At the optB86b-vdW level, an antiparallel bilayer of Sb2Te3 in AbCaB BaCbA stacking (sites lettered from the bottom, anions in capitals) (remark: not checked against measurements; sensitive to the choice of valence shells) shows an energy relative to AbCaB CbAcB stacking of 157.81 meV per unit cell and a d_int (distance between the layers' facing atomic planes) of 3.852 angstrom.